{"formula": "orthorhombic lithium selenoindate(010) surface", "case": "4.3 Å thin film", "xc": "DFT-PBE", "ionisation energy [eV]": 6.15}
{"formula": "SnGe", "sg": "R-3m", "case": "(11-20) surface, 6.6 Å film, hydrogen-capped", "xc": "DFT-PBE", "ionisation energy [eV]": 4.71}
{"formula": "alpha-SnO", "sg": "P4/nmm", "case": "sheet, 3 layers", "experimental value": "SnO (P4/nmm): ionisation energy 4.65 eV (film, p-type, measured in air, photoelectron spectroscopy in air)", "xc": "PBE+D3(BJ)", "ionisation energy [eV]": 4.28}
{"formula": "trigonal Al3PAs2(11-20) surface", "sg": "P3m1", "case": "4.0 Å thin film", "xc": "PBE+D3(BJ)", "ionisation energy [eV]": 5.77}
{"formula": "monoclinic BiSb3SeTe5", "sg": "Cm", "case": "nanosheet, 1-layer-thick film", "xc": "PBE+D3(BJ)", "remark": "doubtful", "ionisation energy [eV]": 5.00}
{"formula": "trigonal Ge3Si(11-20) surface", "sg": "P3m1", "case": "11.9 Å layer with hydrogen surface passivation", "xc": "DFT-PBEsol", "ionisation energy [eV]": 4.38}
{"formula": "monoclinic SnSi3(100) surface", "sg": "P2/m", "case": "22.8 Å layer with hydrogen surface passivation", "xc": "DFT-PBEsol", "ionisation energy [eV]": 4.28}
{"formula": "1T-stannic selenide", "sg": "P-3m1", "case": "nanosheet, 1-layer-thick film", "xc": "DFT (LDA)", "ionisation energy [eV]": 6.17}
{"formula": "trigonal GaAl2As3(11-20) surface", "sg": "P3m1", "case": "8.0 Å thin film", "xc": "DFT (LDA)", "ionisation energy [eV]": 5.43}
{"formula": "monoclinic Bi2Sb4Se3Te6", "sg": "C2/m", "case": "nanosheet, thickness of 2 layers", "xc": "r²SCAN+D4", "ionisation energy [eV]": 4.97}
{"formula": "boron antimonide", "case": "nanosheet", "xc": "PW91", "ionisation energy [eV]": 4.44}
{"formula": "tetragonal MgTaNbO6(100) surface", "sg": "P-421m", "case": "4.7 Å thin film", "xc": "HSE06@PBE", "ionisation energy [eV]": 9.24}
{"formula": "beta-trigermanium tetranitride(0001) surface", "case": "4.6 Å thin film", "xc": "DFT-PBEsol", "ionisation energy [eV]": 6.14}
{"formula": "trigonal HfZr3S8", "sg": "P-3m1", "case": "nanosheet, thickness of 2 layers", "xc": "optB88-vdW", "ionisation energy [eV]": 6.42}
{"formula": "pyrite-type zinc diselenide(110) surface", "case": "6.6 Å thin film", "xc": "PBE+D3(BJ)", "ionisation energy [eV]": 5.03}
{"formula": "orthorhombic AlGa2N3", "sg": "Fmm2", "case": "nanosheet, thickness of 2 layers", "xc": "r²SCAN+rVV10", "ionisation energy [eV]": 5.65}